{"formula": "V2S5", "sg": "P21/m", "xc": "PBEsol+DMFT", "largest persistent d-electron local moment in the paramagnet [μB]": 0.095, "maximum short-time (τ = 0) d-shell moment [μB]": 1.753, "ratio of the quasiparticle effective mass to the band mass": 1.161}